DFT results

Calculations on Tl2BaI4 (Cmmm) with r²SCAN shifted to the HSE06 gap + spin-orbit coupling yield a real part of the refractive index for E ∥ a at 589 nm of 2.33, a refractive index n along [010] at λ = 589 nm of 2.36 and a refractive index nc at 589 nm of 2.41. With r²SCAN+rVV10 shifted to the HSE06 gap, we obtain for calomel (ClHg) a refractive index at 589 nm (E ⊥ c) of 2.11 and a refractive index nc at 589 nm of 2.75. In the lab, it shows a refractive index of 1.973 (calomel, at 589 nm, in the basal plane) and a refractive index of 2.656 (at 589 nm, along c, 298 K). Calculations on FNaNiO4S (C2/c) with r²SCAN+U shifted to the HSE06 gap yield an index of refraction at 10° to the a-axis for a wavelength of 589 nm of 1.61, a refractive index at 35° from [001] at a wavelength of 589 nm of 1.63 and a refractive index n along [010] at λ = 589 nm of 1.64. With r²SCAN+rVV10 shifted to the HSE06 gap, we obtain for C10H7NO2 (P-1) a principal refractive index at 589 nm (27° from b) of 1.58, an index of refraction at 34° to the a-axis for a wavelength of 589 nm of 1.97 and a refractive index at 14° from [001] at a wavelength of 589 nm of 3.39. With r²SCAN+rVV10 shifted to the HSE06 gap, we obtain for Cl8Cu2TeTl (P-1) a refractive index at 47° from [001] at a wavelength of 589 nm of 2.30, a principal refractive index at 589 nm (31° from b) of 2.35 and an index of refraction at 32° to the a-axis for a wavelength of 589 nm of 2.82. With r²SCAN shifted to the HSE06 gap, we obtain for S6Sc3Sn (R-3) a refractive index at 589 nm (E ⊥ c) of 3.34 and a refractive index nc at 589 nm of 2.74. Calculations on CsRhMo2O8 (C2/m) with r²SCAN shifted to the HSE06 gap yield a refractive index at 5° from [001] at a wavelength of 589 nm of 2.01, a refractive index n along [010] at λ = 589 nm of 2.10 and a refractive index nearly perpendicular to (100) at a wavelength of 589 nm of 2.16. Calculations on O3SiSr (Pna2_1) with r²SCAN shifted to the HSE06 gap yield a real part of the refractive index for E ∥ a at 589 nm of 1.57, a refractive index n along [010] at λ = 589 nm of 1.56 and a refractive index nc at 589 nm of 1.54. As measured, O3SiSr (C2/c) has a refractive index of 1.599 (at 589 nm, in the basal plane). As measured, O3SiSr (hexagonal O3SiSr) has a refractive index of 1.634 (single crystal, at 656.3 nm, along c). With r²SCAN+U+rVV10 shifted to the HSE06 gap, we obtain for Cl5HgKMn (C2/c) an index of refraction for 589 nm light polarized perpendicular to the bc-plane of 1.82, a refractive index n along [010] at λ = 589 nm of 1.85 and a refractive index nc at 589 nm of 1.90. With r²SCAN+rVV10 shifted to the HSE06 gap, we obtain for Ba3VS5 (Pnma) a real part of the refractive index for E ∥ a at 589 nm of 2.49, a refractive index n along [010] at λ = 589 nm of 2.48 and a refractive index nc at 589 nm of 2.42. Calculations on Se5Sr2Te (P2_12_12) with r²SCAN+rVV10 shifted to the HSE06 gap yield a real part of the refractive index for E ∥ a at 589 nm of 3.39, a refractive index n along [010] at λ = 589 nm of 4.31 and a refractive index nc at 589 nm of 4.49. With r²SCAN+rVV10 shifted to the HSE06 gap, we obtain for Ge2Na3PaTe6 (C2/m) an index of refraction at 589 nm for light polarized perpendicular to the ab-plane of 3.25, a real part of the refractive index for E ∥ a at 589 nm of 4.73 and a refractive index n along [010] at λ = 589 nm of 4.81. Calculations on MnO4Sb (Pnc2) with r²SCAN+U shifted to the HSE06 gap yield a real part of the refractive index for E ∥ a at 589 nm of 2.17, a refractive index n along [010] at λ = 589 nm of 2.68 and a refractive index nc at 589 nm of 2.53. With r²SCAN shifted to the HSE06 gap, we obtain for CaGeHNaO4 (P2_1) an index of refraction at 31° to the a-axis for a wavelength of 589 nm of 1.65, a refractive index n along [010] at λ = 589 nm of 1.65 and a refractive index at 57° from [001] at a wavelength of 589 nm of 1.70. With r²SCAN shifted to the HSE06 gap, we obtain for AgCa2S4Sb (Fmm2) a real part of the refractive index for E ∥ a at 589 nm of 3.69, a refractive index n along [010] at λ = 589 nm of 3.50 and a refractive index nc at 589 nm of 3.28. With r²SCAN+rVV10 shifted to the HSE06 gap, we obtain for LiNd2RbS4 (Cmcm) a real part of the refractive index for E ∥ a at 589 nm of 2.41, a refractive index n along [010] at λ = 589 nm of 2.34 and a refractive index nc at 589 nm of 2.37. Calculations on F5Fr2Ni (P4/mmm) with r²SCAN+U shifted to the HSE06 gap yield a refractive index at 589 nm (E ⊥ c) of 1.58 and a refractive index nc at 589 nm of 1.54. With r²SCAN+rVV10 shifted to the HSE06 gap, we obtain for RbAuSe (Cmcm) a real part of the refractive index for E ∥ a at 589 nm of 2.07, a refractive index n along [010] at λ = 589 nm of 2.43 and a refractive index nc at 589 nm of 2.54. With r²SCAN+rVV10 shifted to the HSE06 gap, we obtain for AcLa2Te6Tl3 (C2/m) an index of refraction at 589 nm for light polarized perpendicular to the ab-plane of 3.15, a real part of the refractive index for E ∥ a at 589 nm of 3.17 and a refractive index n along [010] at λ = 589 nm of 3.17. With r²SCAN shifted to the HSE06 gap, we obtain for K4BaV6O18 (R3c) a refractive index at 589 nm (E ⊥ c) of 1.90 and a refractive index nc at 589 nm of 1.88. Calculations on C13H11NNiO6 (P-1) with r²SCAN+rVV10 shifted to the HSE06 gap yield a refractive index at 31° from [001] at a wavelength of 589 nm of 1.67, a principal refractive index at 589 nm (17° from b) of 1.81 and an index of refraction at 45° to the a-axis for a wavelength of 589 nm of 1.94. Calculations on Cu2Ge(PO4)2(OH)2·4H2O (P2_1/c) with r²SCAN shifted to the HSE06 gap yield a refractive index n along [010] at λ = 589 nm of 1.56, a refractive index at 6° from [001] at a wavelength of 589 nm of 1.59 and a refractive index nearly perpendicular to (100) at a wavelength of 589 nm of 1.60. Calculations on CdF6NiPb (P-31c) with r²SCAN+U shifted to the HSE06 gap yield a refractive index at 589 nm (E ⊥ c) of 1.65 and a refractive index nc at 589 nm of 1.64. Calculations on BaNNb3O7 (Cm) with r²SCAN shifted to the HSE06 gap yield a refractive index n along [010] at λ = 589 nm of 2.18, a refractive index at 39° from [001] at a wavelength of 589 nm of 2.26 and an index of refraction at 40° to the a-axis for a wavelength of 589 nm of 2.32.